Computed values

In3Al2P4Sb (Cm), neutral vacancy on the In sublattice (VIn) (site 3 of 3), supercell size: 30 atoms; r2SCAN meta-GGA; mean outward NN displacement Δr around the defect: -0.150 Å; maximum host-atom displacement Δr_max: 0.233 Å
Rh5Sn7 (I4mm), neutral Sn-on-Rh antisite defect (SnRh) (10-fold site), supercell size: 36 atoms; r2SCAN meta-GGA; mean outward NN displacement Δr around the defect: 0.115 Å; maximum host-atom displacement Δr_max: 0.322 Å
K4BeAs2 (R-3m), neutral Be-on-As antisite defect (BeAs), supercell size: 49 atoms; r2SCAN meta-GGA; mean outward NN displacement Δr around the defect: 0.026 Å; maximum host-atom displacement Δr_max: 0.090 Å
Mn2FeC6N6 (P-31m), neutral N-on-C antisite defect (NC), supercell size: 30 atoms; DFT (PBEsol); mean outward NN displacement Δr around the defect: -0.086 Å; maximum host-atom displacement Δr_max: 0.394 Å
MgHfRh4Zn2 (P4/mmm), neutral Hf-on-Rh antisite defect (HfRh), supercell size: 32 atoms; DFT (PBEsol); mean outward NN displacement Δr around the defect: 0.139 Å; maximum host-atom displacement Δr_max: 0.216 Å
InGaPAs (R3m), neutral vacancy on the P sublattice (VP) (site 2 of 4), supercell size: 48 atoms; r2SCAN meta-GGA; mean outward NN displacement Δr around the defect: -0.334 Å; maximum host-atom displacement Δr_max: 0.557 Å
Sc3IrO (Cmcm), neutral Sc vacancy (15-fold site), 30-atom cell; r2SCAN meta-GGA (remark: doubtful: a label or description may not fit the structure that was computed); mean outward NN displacement Δr around the defect: 0.232 Å
InGa6Sb7 (Cm), neutral vacancy on the Sb sublattice (VSb) (site 7 of 7), supercell size: 42 atoms; r2SCAN meta-GGA; mean outward NN displacement Δr around the defect: -0.421 Å; maximum host-atom displacement Δr_max: 0.798 Å
In3AlAs2Sb2 (P1), neutral vacancy on the As sublattice (VAs) (next to 2 Al and 2 In), supercell size: 32 atoms; r2SCAN meta-GGA; mean outward NN displacement Δr around the defect: -0.132 Å; maximum host-atom displacement Δr_max: 1.038 Å
HgZn2Se2Te (P3m1), neutral vacancy on the Te sublattice (VTe), supercell size: 24 atoms; r2SCAN meta-GGA; mean outward NN displacement Δr around the defect: -0.417 Å; maximum host-atom displacement Δr_max: 2.744 Å
CaPt2Ga2 (P4/nmm), neutral Ga-on-Ca antisite, 30-atom cell; r2SCAN meta-GGA; mean outward NN displacement Δr around the defect: -0.007 Å; maximum host-atom displacement Δr_max: 0.268 Å
Nb2CrPt9 (P4/mmm), neutral Nb vacancy, 24-atom cell; r2SCAN meta-GGA; mean outward NN displacement Δr around the defect: -0.013 Å; maximum host-atom displacement Δr_max: 0.152 Å
Ca2Pt3AgGe4 (P-4m2), neutral Ca vacancy, 30-atom cell; r2SCAN meta-GGA; mean outward NN displacement Δr around the defect: -0.014 Å; maximum host-atom displacement Δr_max: 0.060 Å
KNaLi2S2 (P4mm), neutral S vacancy (site 2 of 2), 24-atom cell; r2SCAN meta-GGA; mean outward NN displacement Δr around the defect: 0.041 Å; maximum host-atom displacement Δr_max: 0.099 Å
Cs2HgClBr3 (Immm), neutral Cs vacancy, 35-atom cell; r2SCAN meta-GGA; mean outward NN displacement Δr around the defect: 0.105 Å; maximum host-atom displacement Δr_max: 0.205 Å
Cd3HgZn2Se6 (Cm), neutral vacancy on the Se sublattice (VSe) (next to 2 Cd, 1 Hg and 1 Zn), supercell size: 36 atoms; HSE06 hybrid DFT; mean outward NN displacement Δr around the defect: -0.247 Å; maximum host-atom displacement Δr_max: 1.475 Å
Cu6Zn5Ge (P2/m), neutral vacancy on the Cu sublattice (VCu) (next to 4 Cu, 1 Ge and 7 Zn), supercell size: 24 atoms; r2SCAN meta-GGA; mean outward NN displacement Δr around the defect: -0.030 Å; maximum host-atom displacement Δr_max: 0.172 Å
Al3B2N5 (R3m), neutral N vacancy (site 2 of 5), 40-atom cell; r2SCAN meta-GGA; mean outward NN displacement Δr around the defect: 0.072 Å; maximum host-atom displacement Δr_max: 0.315 Å
V6RuPd (Pm-3), neutral V-on-Ru antisite, 32-atom cell; r2SCAN meta-GGA; mean outward NN displacement Δr around the defect: -0.018 Å; maximum host-atom displacement Δr_max: 0.025 Å
Ti4InN2S (P-6m2), neutral Ti vacancy (site 2 of 2), 32-atom cell; r2SCAN meta-GGA; mean outward NN displacement Δr around the defect: 0.075 Å; maximum host-atom displacement Δr_max: 0.087 Å
Sc2HfB6 (P6/mmm), neutral vacancy on the B sublattice (VB), supercell size: 27 atoms; r2SCAN meta-GGA; mean outward NN displacement Δr around the defect: 0.173 Å; maximum host-atom displacement Δr_max: 0.199 Å
NbFe2Pd9 (P4/mmm), neutral Fe-on-Pd antisite defect (FePd) (site 2 of 4), supercell size: 48 atoms; DFT (PBEsol) (remark: not the ground state); mean outward NN displacement Δr around the defect: -0.038 Å; maximum host-atom displacement Δr_max: 0.051 Å
CsPbI3 (Cmcm), neutral I-on-Pb antisite defect (IPb), supercell size: 30 atoms; r2SCAN meta-GGA; mean outward NN displacement Δr around the defect: 0.213 Å; maximum host-atom displacement Δr_max: 0.421 Å
Au2CuSn4 (C2/m), neutral Cu-on-Sn antisite defect (CuSn) (5-fold site), supercell size: 28 atoms; r2SCAN meta-GGA; mean outward NN displacement Δr around the defect: -0.072 Å; maximum host-atom displacement Δr_max: 0.194 Å